Compound	Symmetry	Case	Theory	Remark	Result
(314̄3) twin in TaN (WC prototype)	-	-	DFT-r2SCAN	not checked against measurements	work of cleaving the perfect crystal on the boundary's planes 6.88 J/m²
gas-phase dissociative electron attachment e⁻ + isoprene → CH2CHC(CH2)2⁻ + H	-	parent molecule: 2-methyl-1,3-butadiene	ωB97M-V//ωB97X-D3(BJ)	not checked against measurements	thermochemical threshold energy at 0 K 3.16 eV
H-terminated Si(110) surface, one H atop each top Si atom, after Br substitution of 4.8 H nm⁻²	-	reaction H(surface) + HBr(g) → Br(surface) + H2(g), A = 1.25 nm² per surface cell	r²SCAN+rVV10	this method missed its lab check on metals	mean reaction energy (from zero up to this coverage) -0.84 eV; mean reaction energy (from 2.4 per nm² up to this coverage) -0.80 eV
the reaction SiCl2CH3* → SiClCH3* + Cl* on Si-terminated Mo3Si(110)	-	-	harmonic transition-state theory on optB88-vdW//rev-vdW-DF2	the same calculation in rev-vdW-DF2 missed its lab check on barriers	log10 of the forward rate constant in s⁻¹ (200 °C) 9.8; log10 of the forward rate constant in s⁻¹ (300 °C) 10.3; log10 of the forward rate constant in s⁻¹ (400 °C) 10.6; log10 of the backward rate constant in s⁻¹ (300 °C, per site at unit coverages) 10.8
nickel–mercury neutral-atom pair in isolation	-	lowest-lying state found, central collision (b = 0), energy in the centre-of-mass frame	scalar-relativistic PBE0	not checked against measurements	distance of closest approach (at 1 eV) 2.051 Å; distance of closest approach (at 3 eV) 1.890 Å; distance of closest approach (at 10 eV) 1.650 Å; distance of closest approach (at 30 eV) 1.406 Å; distance of closest approach (at 100 eV) 1.131 Å; distance of closest approach (at 300 eV) 0.888 Å
gaseous WO2(NEtMe)2	-	name: bis(ethylmethylamido)dioxotungsten	r²SCAN-D4//ωB97X-D3(BJ)	not checked against measurements	vertical ionization energy 7.82 eV; adiabatic ionization energy 7.70 eV; adiabatic electron affinity 0.37 eV; anion vertical detachment energy 1.31 eV
Ru substituting for Al at the Σ5 (310)[001] symmetric tilt grain boundary in CsCl-type IrAl	-	substituting on the most compressed Al site, one solute atom per 0.85 nm²	DFT-r2SCAN	not checked against measurements	segregation energy from a substitutional site in bulk IrAl (negative if bound) -0.04 eV
shorted MIM structure with TiC(001) plates and a (001)-oriented P4mm BaTiO₃ insulator	-	17 cation planes thick, ending in BaO, rock-salt TiC strained to fit the film, abrupt single-domain model	RPBE on r²SCAN+rVV10 geometries	the same calculation in HSE06 missed its lab check; the electrode is strained by up to 8.2%; carriers spilled into the film in r2SCAN+rVV10, so barriers and fields reflect a pinned band edge, not the interface	electron barrier (interface that the polarization points away from) -0.19 eV; electron barrier (interface that the polarization points toward) 0.03 eV; hole barrier (interface that the polarization points away from) 2.11 eV; hole barrier (interface that the polarization points toward) 1.89 eV
a-Si₃N₄ with an areal density of 4.3 per nm² for NH₂ and 4.3 per nm² for NH	-	inhibitor layer of hexafluoroacetylacetone (enol) (bound by Hhfac + NH2* → C5HO2F6* + NH3), supercell area 1.16 nm², surface density 0.9 molecules per nm²	r²SCAN+rVV10	one patch of a glass that a learned potential made; the slab has a lower form	highest occupied level of the slab (relative to vacuum) -5.09 eV; lowest unoccupied level of the slab (relative to vacuum) -3.42 eV
O vacancy defect near the interface of an amorphous Al₂O₃ film with a β-Ga₂O₃(2̄01) substrate	-	3.1 Å into the β-Ga2O3 from interface 2, at a site bonded to 3 Ga	HISS	one site in one model; a metastable level in HSE06; the same calculation in HSE06 missed its lab check	transition level above valence band of β-Ga2O3 (+2/+1) 4.37 eV; transition level above valence band of β-Ga2O3 (+1/0) 3.90 eV
Ni adatom on Ni(1 ML)/Cu(100), pseudomorphic	-	-	DFT-PBEsol	the added element's arrangement is assumed	distance to the nearest Ni atom (at the easiest hop's saddle) 2.17 Å; height above the clean surface's outermost atom (at the easiest hop's saddle) 1.55 Å; Bader charge (at the easiest hop's saddle) 0.07 e; magnitude of its Hirshfeld spin moment (at the easiest hop's saddle) 0.89 μB
cubic zinc(II) sulfide	F4̄3m	1/6[112̄](111) slip, glide set, p = 2×10²⁰ cm⁻³	DFT-r2SCAN	-	slip vector length 2.201 Å
gaseous CH2	-	name: methylene	CCSD(T)//ωB97X-D3(BJ)	-	adiabatic ionization energy 10.34 eV; adiabatic electron affinity 0.63 eV
CH₃Cl on Ru/Si-terminated RuSi(110) (CsCl prototype)	-	-	rev-vdW-DF2	this method missed its lab check on binding energies	harmonic free energy of adsorption at 10 Pa (200 °C) 0.62 eV; harmonic free energy of adsorption at 10 Pa (300 °C) 0.83 eV; harmonic free energy of adsorption at 10 Pa (400 °C) 1.05 eV
aqueous cleavage of the Ge-Si bond of GeH2-Si on an edge of a ten-atom cage cut from silicon and capped with H, as on a (100) face, with Si elsewhere (a cluster model of SiGe) by HF	-	extra explicit H2O: 3, etchant: 1 mol/L, pathway: direct, no adduct	r²SCAN-D4/SMD//B3LYP-D4	this method missed its lab check	Gibbs energy of the reactant complex relative to the separated reactants (25 °C) 28.2 kJ/mol; Gibbs energy of the transition state relative to the separated reactants (Ge-F forms, Ge-Si breaks and 4 H transfers, 25 °C) 167.7 kJ/mol; Gibbs energy of the product complex relative to the separated reactants (25 °C) 50.0 kJ/mol
an isolated pair of neutral Te and Cs atoms	-	lowest electronic state found, relative to the separate atoms	scalar-relativistic r²SCAN	not checked against measurements	interaction energy (0.35 Å apart) 10180.8 eV; interaction energy (0.4 Å apart) 7124.2 eV; interaction energy (0.45 Å apart) 5111.0 eV; interaction energy (0.5 Å apart) 3764.9 eV; interaction energy (0.6 Å apart) 2089.4 eV; interaction energy (0.7 Å apart) 1256.2 eV
rutile titania	P4₂/mnm	Bi on the Ti site (BiTi)	r²SCAN with HSE06 band edges	this method missed its lab check	highest stable charge 1 e; lowest stable charge -1 e
gas-phase reaction TaCl3 → TaCl2 + Cl	-	-	a collision-limit estimate on ωB97M(2)//PBE0-D3(BJ)	not checked against measurements; a ground state's spin is unsure	log10 of an upper bound on the high-pressure rate constant in s⁻¹ (200 °C) -34.5; log10 of an upper bound on the high-pressure rate constant in s⁻¹ (300 °C) -25.6; log10 of an upper bound on the high-pressure rate constant in s⁻¹ (400 °C) -19.3
loss of one H atom from adsorbed CCHCHCHCC to the Ru(101̄5) surface, leaving CCHCCHCC* and H*	-	-	r²SCAN+rVV10//rev-vdW-DF2	the same calculation in rev-vdW-DF2 missed its lab check; the barrier may be far too high, as the path may not begin at the reactant's lowest pose	activation barrier from the adsorbed reactant 1.46 eV
the gas-phase reaction SiI3CH2CHCH2 → SiI2CH2CHCH2 + I	-	-	CCSD(T)//PBE0-D3(BJ)	not checked against measurements	reaction enthalpy at 298 K 293.9 kJ/mol
free-standing ZrO₂ slab (parent phase: antipolar orthorhombic Pbca, orientation: (201), cation layers: 7)	-	Miller indices referred to a 10.1 × 5.3 × 5.1 Å cell, clean surface	r²SCAN+rVV10	this method missed its lab check	change from the bulk in the spacing between cation layers 1 and 2 (counted from the surface, mean of both faces) -4.6 %; change from the bulk in the spacing between cation layers 2 and 3 (counted from the surface, mean of both faces) -0.2 %; change from the bulk in the spacing between cation layers 3 and 4 (counted from the surface, mean of both faces) -0.6 %
tungsten at the coincidence-lattice interface of copper (111) with the (0001) face of β-phase Si₃N₄	-	A = 0.50 nm² per solute, coincidence lattice of 9:1 surface meshes, azimuthal rotation 0°, Si₃N₄ strained by -0.3% and -0.3%	DFT-r2SCAN	this method missed its lab check; an idealized interface, with no sites tried inside the Si3N4; the conductor would break within itself first; the fracture surfaces are metastable; includes a transfer of charge that parted faces wouldn't have	Rice-Wang change in the work of separation per solute atom (negative if embrittling) (solute on the Si3N4 fracture surface) -0.15 eV; change in the work of separation per area (solute on the Si3N4 fracture surface) -0.05 J/m²
tetragonal (P42/nmc) Hf0.5Zr0.5O2 with Si on 6.25% of the cation sites	-	clamped to the polar phase's (001) plane at +1% biaxial strain, in its own lowest orientation, one quasi-random Hf15Zr15Si2O64 cell	DFT (LDA)	not checked against measurements; the tetragonal cell is distorted, and is tetragonal only on average	calculated band gap (counting any defect levels) 4.11 eV
amorphous HfO2 with 6.7 OH per nm²	-	reaction O-H* + Hf(NMe2)4 → O-Hf(NMe2)3* + HNMe2 (Hf(NMe2)4 = tetrakis(dimethylamido)hafnium) at a full inhibitor layer of butylphosphonic acid (bound by BuPO3H2 + OH* → PC4H10O3* + H2O; 3.3 per nm²), less one molecule per cell,, 1.19 nm² cell	HSE06-D3(BJ)//r²SCAN+rVV10	not checked against measurements; one patch of a glass that a learned potential made	transition-state energy (relative to the separated reactants) -0.93 eV; activation barrier (from the adsorbed state) 0.17 eV; shift of the transition-state energy by the inhibitor (inhibited less uninhibited surface, each at its best site) 1.13 eV